formula & space group & theory & result \\
\hline
ordered V$_{3}$Sn$_{0.75}$Si$_{0.25}$ & Pmmm, orthorhombic & r2SCAN meta-GGA & n(Si 3p) per atom summed over filled states 3.2; occupied Si 3p band center relative to the Fermi level -3.51 eV \\
Cs$_{6}$MoP$_{4}$ & P6$_{3}$mc, hexagonal & r2SCAN+rVV10 & n(Cs 5p) per atom summed over filled states 5.9; VBM-referenced center of mass of the occupied Cs 5p partial DOS -9.78 eV; n(Mo 4d) per atom summed over filled states 5.1; n(P 3p) per atom summed over filled states 4.3; VBM-referenced center of mass of the occupied P 3p partial DOS -1.52 eV \\
Ag$_{5}$Br$_{2}$F$_{5}$ & P$\bar{1}$, triclinic & r2SCAN meta-GGA & n(Ag 4d) per atom summed over filled states 9.7; VBM-referenced center of mass of the occupied Ag 4d partial DOS -2.33 eV; n(Br 4p) per atom summed over filled states 5.4; VBM-referenced center of mass of the occupied Br 4p partial DOS -2.89 eV; n(F 2p) per atom summed over filled states 5.7; VBM-referenced center of mass of the occupied F 2p partial DOS -3.81 eV \\
HfTi$_{2}$Ni$_{2}$Pd$_{2}$As$_{4}$ & Pm, monoclinic & r2SCAN meta-GGA & n(Hf 5d) per atom summed over filled states 3.2; occupied Hf 5d band center relative to the Fermi level -3.28 eV; n(Ti 3d) per atom summed over filled states 2.9; occupied Ti 3d band center relative to the Fermi level -2.26 eV; n(Ni 3d) per atom summed over filled states 8.9; occupied Ni 3d band center relative to the Fermi level -2.29 eV \\
SrAg$_{3}$Zn$_{2}$ & Cmcm, orthorhombic & r2SCAN meta-GGA & n(Ag 4d) per atom summed over filled states 9.9; occupied Ag 4d band center relative to the Fermi level -5.14 eV; n(Zn 3d) per atom summed over filled states 10; occupied Zn 3d band center relative to the Fermi level -7.56 eV \\
Zr$_{3}$Au$_{2}$Zn$_{9}$ & Immm, orthorhombic & r2SCAN meta-GGA & n(Zr 4d) per atom summed over filled states 3.6; occupied Zr 4d band center relative to the Fermi level -1.85 eV; n(Au 5d) per atom summed over filled states 9.7; occupied Au 5d band center relative to the Fermi level -5.30 eV; n(Zn 3d) per atom summed over filled states 10; occupied Zn 3d band center relative to the Fermi level -7.51 eV \\
Zr5Sb4 & P63/mcm & r2SCAN meta-GGA & n(Zr 4d) per atom summed over filled states 3.3; occupied Zr 4d band center relative to the Fermi level -2.37 eV; n(Sb 5s) per atom summed over filled states 1.5; occupied Sb 5s band center relative to the Fermi level -10.49 eV; n(Sb 5p) per atom summed over filled states 3.5; occupied Sb 5p band center relative to the Fermi level -3.94 eV \\
KCrF3 & C2/m & r2SCAN+U & n(K 3p) per atom summed over filled states 6.0; VBM-referenced center of mass of the occupied K 3p partial DOS -14.41 eV; n(Cr 3d) per atom summed over filled states 4.3; VBM-referenced center of mass of the occupied Cr 3d partial DOS -1.91 eV; n(F 2p) per atom summed over filled states 5.7; VBM-referenced center of mass of the occupied F 2p partial DOS -6.22 eV \\
TlLuSiS$_{4}$ & P2$_{1}$2$_{1}$2$_{1}$, orthorhombic & r2SCAN meta-GGA & n(Tl 6s) per atom summed over filled states 1.9; VBM-referenced center of mass of the occupied Tl 6s partial DOS -3.74 eV; n(Tl 6p) per atom summed over filled states 0.7; n(Lu 5d) per atom summed over filled states 1.8; n(Lu 4f) per atom summed over filled states 14; VBM-referenced center of mass of the occupied Lu 4f partial DOS -3.88 eV \\
C9H6FNO3S & P-1 & r2SCAN+rVV10 & n(C 2p) per atom summed over filled states 2.8; VBM-referenced center of mass of the occupied C 2p partial DOS -4.41 eV; n(H 1s) per atom summed over filled states 0.7; VBM-referenced center of mass of the occupied H 1s partial DOS -5.50 eV; n(O 2p) per atom summed over filled states 4.5; VBM-referenced center of mass of the occupied O 2p partial DOS -4.70 eV \\
Cs$_{2}$RbZnF$_{6}$ & Fm$\bar{3}$m, cubic & r2SCAN meta-GGA & n(F 2p) per atom summed over filled states 5.7; occupied F 2p band center relative to the Fermi level -1.76 eV \\
Mo$_{2}$SbS$_{2}$ & P2$_{1}$/m, monoclinic & r2SCAN meta-GGA & n(S 3p) per atom summed over filled states 4.3; occupied S 3p band center relative to the Fermi level -4.62 eV \\
La2IrPdAu & P4/nmm & r2SCAN meta-GGA & n(La 5d) per atom summed over filled states 2.0; occupied La 5d band center relative to the Fermi level -2.56 eV; n(La 4f) per atom summed over filled states 0.2; occupied La 4f band center relative to the Fermi level -1.89 eV; n(Ir 5d) per atom summed over filled states 8.1; occupied Ir 5d band center relative to the Fermi level -2.11 eV \\
La2Pt6ZnB & R-3m, no. 166 & r2SCAN meta-GGA & n(Zn 3d) per atom summed over filled states 9.9; occupied Zn 3d band center relative to the Fermi level -7.33 eV; n(B 2p) per atom summed over filled states 2.7; occupied B 2p band center relative to the Fermi level -5.18 eV \\
IrPd$_{3}$In$_{4}$ & P4/mmm, tetragonal & r2SCAN meta-GGA & n(Ir 5d) per atom summed over filled states 8.2; occupied Ir 5d band center relative to the Fermi level -2.80 eV; n(Pd 4d) per atom summed over filled states 9.4; occupied Pd 4d band center relative to the Fermi level -3.40 eV; n(In 5s) per atom summed over filled states 1.0; occupied In 5s band center relative to the Fermi level -7.03 eV \\
La2Si2I & Imma & r2SCAN+rVV10 & n(I 5p) per atom summed over filled states 5.3; occupied I 5p band center relative to the Fermi level -4.55 eV \\
Co$_{2}$O(AsO$_{4}$) & Pnnm, orthorhombic & r2SCAN+U & n(Co 3d) per atom summed over filled states 7.1; VBM-referenced center of mass of the occupied Co 3d partial DOS -3.37 eV; n(As 4s) per atom summed over filled states 0.5; VBM-referenced center of mass of the occupied As 4s partial DOS -10.05 eV; n(As 4p) per atom summed over filled states 1.2; VBM-referenced center of mass of the occupied As 4p partial DOS -6.21 eV \\
V$_{2}$FeCoIr$_{2}$Al$_{2}$ & P$\bar{4}$m2, tetragonal & r2SCAN meta-GGA & n(Ir 5d) per atom summed over filled states 8.0; occupied Ir 5d band center relative to the Fermi level -4.04 eV; n(Al 3p) per atom summed over filled states 2.6; occupied Al 3p band center relative to the Fermi level -4.24 eV \\
RbLuFeO$_{3}$ & Cmcm, orthorhombic & r2SCAN+U & n(Rb 4p) per atom summed over filled states 6.0; VBM-referenced center of mass of the occupied Rb 4p partial DOS -11.53 eV; n(Lu 5d) per atom summed over filled states 1.3; VBM-referenced center of mass of the occupied Lu 5d partial DOS -4.13 eV; n(Lu 4f) per atom summed over filled states 14; VBM-referenced center of mass of the occupied Lu 4f partial DOS -3.54 eV \\
LaCo$_{9}$Si$_{4}$ & I4/mcm, tetragonal & r2SCAN meta-GGA & n(La 5d) per atom summed over filled states 2.4; occupied La 5d band center relative to the Fermi level -3.12 eV; n(La 4f) per atom summed over filled states 0.2; occupied La 4f band center relative to the Fermi level -1.95 eV; n(Co 3d) per atom summed over filled states 7.9; occupied Co 3d band center relative to the Fermi level -2.36 eV \\
ZnFeP2O7 & P-1 & r2SCAN+U & n(Zn 3d) per atom summed over filled states 10; VBM-referenced center of mass of the occupied Zn 3d partial DOS -5.30 eV; n(Fe 3d) per atom summed over filled states 6.2; VBM-referenced center of mass of the occupied Fe 3d partial DOS -3.14 eV; n(P 3p) per atom summed over filled states 0.9; VBM-referenced center of mass of the occupied P 3p partial DOS -6.71 eV \\
CaLaCu$_{4}$Si$_{2}$ & P$\bar{6}$m2, hexagonal & r2SCAN meta-GGA & n(La 5d) per atom summed over filled states 2.2; occupied La 5d band center relative to the Fermi level -2.12 eV; n(La 4f) per atom summed over filled states 0.2; occupied La 4f band center relative to the Fermi level -1.97 eV; n(Cu 3d) per atom summed over filled states 9.7; occupied Cu 3d band center relative to the Fermi level -3.63 eV \\
Ba8Ga2Sn & C2/m & r2SCAN meta-GGA & n(Sn 5s) per atom summed over filled states 1.8; occupied Sn 5s band center relative to the Fermi level -6.68 eV; n(Sn 5p) per atom summed over filled states 4.2; occupied Sn 5p band center relative to the Fermi level -1.34 eV \\
Ba$_{2}$Pt$_{4}$InGe$_{3}$ & P$\bar{4}$m2, tetragonal & r2SCAN meta-GGA & n(Ba 5p) per atom summed over filled states 6.0; occupied Ba 5p band center relative to the Fermi level -13.24 eV; n(Pt 5d) per atom summed over filled states 9.1; occupied Pt 5d band center relative to the Fermi level -3.36 eV; n(In 5s) per atom summed over filled states 1.3; occupied In 5s band center relative to the Fermi level -5.64 eV \\
LaCuGe$_{2}$ & Cmcm, orthorhombic & r2SCAN meta-GGA & n(La 5d) per atom summed over filled states 2.2; occupied La 5d band center relative to the Fermi level -2.79 eV; n(La 4f) per atom summed over filled states 0.2; occupied La 4f band center relative to the Fermi level -1.85 eV; n(Cu 3d) per atom summed over filled states 9.7; occupied Cu 3d band center relative to the Fermi level -3.76 eV \\
CsZr$_{2}$(AsO$_{4}$)$_{3}$ & R$\bar{3}$c, rhombohedral & r2SCAN meta-GGA & n(Cs 5p) per atom summed over filled states 6.0; VBM-referenced center of mass of the occupied Cs 5p partial DOS -5.48 eV; n(Zr 4d) per atom summed over filled states 1.7; VBM-referenced center of mass of the occupied Zr 4d partial DOS -3.14 eV; n(As 4s) per atom summed over filled states 0.5; VBM-referenced center of mass of the occupied As 4s partial DOS -8.08 eV \\
YTh$_{2}$P$_{3}$ & Immm, orthorhombic & r2SCAN meta-GGA & n(Y 4d) per atom summed over filled states 1.9; n(Th 6d) per atom summed over filled states 2.7; n(Th 5f) per atom summed over filled states 0.5; occupied Th 5f band center relative to the Fermi level -2.21 eV; n(P 3p) per atom summed over filled states 3.8; occupied P 3p band center relative to the Fermi level -3.16 eV \\
BaAuGa2Ge & I4mm & r2SCAN meta-GGA & n(Ga 4p) per atom summed over filled states 2.2; occupied Ga 4p band center relative to the Fermi level -3.46 eV; n(Ge 4s) per atom summed over filled states 1.5; occupied Ge 4s band center relative to the Fermi level -8.33 eV; n(Ge 4p) per atom summed over filled states 3.1; occupied Ge 4p band center relative to the Fermi level -2.86 eV \\
Hf6ON & R-3 & r2SCAN meta-GGA & n(Hf 5d) per atom summed over filled states 2.8; occupied Hf 5d band center relative to the Fermi level -1.86 eV; n(O 2p) per atom summed over filled states 4.8; occupied O 2p band center relative to the Fermi level -7.35 eV; n(N 2p) per atom summed over filled states 4.1; occupied N 2p band center relative to the Fermi level -5.22 eV \\
Li$_{2}$InNpO$_{6}$ & R3, rhombohedral & r2SCAN meta-GGA & n(Np 5f) per atom summed over filled states 3.5; VBM-referenced center of mass of the occupied Np 5f partial DOS -2.09 eV; n(O 2p) per atom summed over filled states 4.7; VBM-referenced center of mass of the occupied O 2p partial DOS -2.10 eV \\
Nb$_{4}$WRh & P2/m, monoclinic & r2SCAN meta-GGA & n(Nb 4d) per atom summed over filled states 4.2; occupied Nb 4d band center relative to the Fermi level -2.28 eV; n(W 5d) per atom summed over filled states 4.9; occupied W 5d band center relative to the Fermi level -2.31 eV; n(Rh 4d) per atom summed over filled states 8.2; occupied Rh 4d band center relative to the Fermi level -3.30 eV \\
Zr2TiIn2 & C2/m & r2SCAN meta-GGA & n(In 5p) per atom summed over filled states 2.4; occupied In 5p band center relative to the Fermi level -2.49 eV \\